Simulation summary

PBEsol run on BiTeSe in C2/m finished: formation energy = -0.22 eV/atom
r2SCAN run on ScSbO4 in P21/c finished: formation energy = -2.56 eV/atom
MACE-MPA-0 (machine-learned potential) run on B5Bi2As2Sb in R3m finished: formation energy = 0.47 eV/atom
r2SCAN+D3(BJ)-ATM run on Cs2GeCl6 in Fm-3m finished: formation energy = -1.72 eV/atom [measured: formation enthalpy -1451 kJ/mol (single crystal, 298 K)]
LAK run on Rb2GeSeTe in P21/m (remark: doubtful: it includes the strain energy of another functional's geometry) finished: formation energy = -0.84 eV/atom
WC run on Cu2ZnGeS3Te in Cm (remark: doubtful: it includes the strain energy of another functional's geometry) finished: formation energy = -0.37 eV/atom
HSE06 run on K2TlTaSe4 in I-42m finished: formation energy = -1.06 eV/atom
optB88-vdW run on BeCu2SiS4 in I-42m (remark: doubtful: it includes the strain energy of another functional's geometry) finished: formation energy = -0.74 eV/atom
r2SCAN run on Mg2Cd2Se3S in P1 finished: formation energy = -1.09 eV/atom
mBEEF run on Ba2SbBr in R-3m finished: formation energy = -1.80 eV/atom
PET-OMat-S (machine-learned potential) run on Cd3Hg2Se3Te2 in Cm finished: formation energy = -0.40 eV/atom
HSE06 run on K2MgPbTe4 in I-42m finished: formation energy = -0.79 eV/atom
rev-vdW-DF2 run on Zr2PdAl3 in R-3m finished: formation energy = -0.69 eV/atom
optB88-vdW run on CdIn2SiAsP3 in Cm (remark: doubtful: it includes the strain energy of another functional's geometry) finished: formation energy = -0.19 eV/atom
PBEsol run on CsRbCdZrO4 in I-4 finished: formation energy = -2.07 eV/atom
BEEF-vdW run on TiHf2 in Cmmm finished: formation energy = 0.14 eV/atom
PBEsol run on MnNi5 in Cmmm finished: formation energy = -0.05 eV/atom
MACE-MPA-0 (machine-learned potential) run on IrCoSi2 in P21 finished: formation energy = -0.60 eV/atom
HSE06 run on Hf3W2 in R-3m finished: formation energy = 0.09 eV/atom
PET-OMAD-S (machine-learned potential) run on Ag2GaAlS4 in I-4 finished: formation energy = -0.64 eV/atom
LDA run on LaC in I4/mmm finished: formation energy = 0.46 eV/atom
HSE06 run on CdSnSTe in Cm finished: formation energy = -0.38 eV/atom
PBEsol run on Y5Ge in C2/m finished: formation energy = -0.17 eV/atom
LDA run on Ba4SrAu2S4O4 in Immm (remark: doubtful: it includes the strain energy of another functional's geometry) finished: formation energy = -1.76 eV/atom